DFT results

compound  system  functional  remark  log10 of the upper-bound rate coefficient in s⁻¹ (300 °C, 100 Pa N2 buffer gas)
gas-phase reaction SiBrI3 → SiBrI2 + I  -  a collision-limit estimate on ωB97M(2)//PBE0-D3(BJ) with Lindemann falloff  not checked against measurements  -9.8
the gas-phase reaction Zn(N(CH3)2)(C2H5) → Zn(C2H5) + N(CH3)2  -  a collision-limit estimate on PBE0-D3(BJ) with Lindemann falloff  not checked against measurements  -5.6
gas-phase reaction MoOCl3 → MoCl3 + O  -  a collision-limit estimate on ωB97M(2)//PBE0-D3(BJ) with Lindemann falloff  not checked against measurements  -39.0
the gas-phase reaction MoOBr → MoBr + O  -  a collision-limit estimate on ωB97M-V//PBE0-D3(BJ) with Lindemann falloff  not checked against measurements  -42.7
gas-phase reaction HMe-amd → CH3NHC(CH3)N + CH3  HMe-amd: N,N'-dimethylacetamidine  a collision-limit estimate on r²SCAN-D4//PBE0-D3(BJ) with Lindemann falloff  not checked against measurements  -7.6
gas-phase reaction Al(EtCp)I2 → AlHI2 + cyclo[C(CHCH3)CHCHCHCH]  -  transition-state theory on CCSD(T)//PBE0-D3(BJ) with Lindemann falloff  the same calculation in ωB97M-V missed its lab check on main-group rates; a bond opens before this saddle, over an unknown barrier  -4.2
the gas-phase reaction Cl2 → 2 Cl  -  a collision-limit estimate on ωB97M-V//PBE0-D3(BJ) with Lindemann falloff  not checked against measurements  -15.1
gas-phase reaction CH3CH2CHCH2 → CH2CHCH2 + CH3  -  a collision-limit estimate on CCSD(T)//PBE0-D3(BJ) with Lindemann falloff  not checked against measurements; the program warned about an electronic state  -10.0
gas-phase reaction Al(EtCp) → AlH + cyclo[C(CHCH3)CHCHCHCH]  -  transition-state theory on r²SCAN-D4//PBE0-D3(BJ) with Lindemann falloff  the same calculation in ωB97M-V missed its lab check on main-group rates; the saddle lies below the separated products  -9.0
gas-phase reaction CH2CHCCH → CHCHCCH + H  -  a collision-limit estimate on CCSD(T)//PBE0-D3(BJ) with Lindemann falloff  not checked against measurements  -26.0
gas-phase reaction Ir(CH2CHCHCH2)Cp → Ir(CH2CHCHCH)Cp + H  -  a collision-limit estimate on ωB97M-V//PBE0-D3(BJ) with Lindemann falloff  not checked against measurements  -20.5
gas-phase reaction Hdmap → CH3NCH2CH(CH3)OH + CH3  Hdmap: 1-dimethylamino-2-propanol  a collision-limit estimate on ωB97M-V//PBE0-D3(BJ) with Lindemann falloff  not checked against measurements  -10.0
gas-phase reaction cyclo[CH2CHCHCH2CHCHCHCH] → cyclo[CH2CHCHCHCHCHCHCH] + H  -  a collision-limit estimate on PBE0-D3(BJ) with Lindemann falloff  not checked against measurements  -9.3
gas-phase reaction AlH(CH3)2 → AlH(CH3) + CH3  -  a collision-limit estimate on ωB97M-V//PBE0-D3(BJ) with Lindemann falloff  not checked against measurements  -14.5
gas-phase reaction Ru(Me-amd)2(CO)2 → Ru(Me-amd)(CO)2 + Me-amd  Me-amd: N,N'-dimethylacetamidinate  a collision-limit estimate on ωB97M-V//PBE0-D3(BJ) with Lindemann falloff  not checked against measurements; unsure, as CCSD(T) disagrees  -5.5
gas-phase reaction Al(CH3)ClI → Al(CH3)Cl + I  -  a collision-limit estimate on r²SCAN-D4//PBE0-D3(BJ) with Lindemann falloff  not checked against measurements  -14.6
gas-phase reaction BHCl2 → BCl2 + H  -  a collision-limit estimate on CCSD(T)//PBE0-D3(BJ) with Lindemann falloff  not checked against measurements  -27.1
gas-phase reaction SiH3Cl → SiH3 + Cl  -  a collision-limit estimate on ωB97M-V//PBE0-D3(BJ) with Lindemann falloff  not checked against measurements  -27.2
gas-phase reaction CH2CCHCCH → CHCCHCCH + H  -  a collision-limit estimate on PBE0-D3(BJ) with Lindemann falloff  not checked against measurements  -14.9
gas-phase reaction CH3C(NH)NH2 → CH2C(NH)NH2 + H  -  a collision-limit estimate on r²SCAN-D4//PBE0-D3(BJ) with Lindemann falloff  not checked against measurements  -17.8
gas-phase reaction SiCl3OH → SiCl2OH + Cl  -  a collision-limit estimate on r²SCAN-D4//PBE0-D3(BJ) with Lindemann falloff  not checked against measurements  -23.9
gas-phase reaction MeCpH → cyclo[C(CH2)CH2CHCHCH] + H  MeCpH: 1-methylcyclopentadiene  a collision-limit estimate on ωB97M-V//PBE0-D3(BJ) with Lindemann falloff  not checked against measurements  -14.6
gas-phase reaction Ir(EtCp)(CO)2 → Ir(EtCp)(CO) + CO  -  a collision-limit estimate on r²SCAN-D4//PBE0-D3(BJ) with Lindemann falloff  not checked against measurements; a ground state's spin is unsure; the products need a change of spin  -8.2
gas-phase reaction HiPr-amd → CH3CH(CH3)NHC(CH3)NCHCH3 + CH3  HiPr-amd: N,N'-diisopropylacetamidine  a collision-limit estimate on r²SCAN-D4//PBE0-D3(BJ) with Lindemann falloff  not checked against measurements  -5.5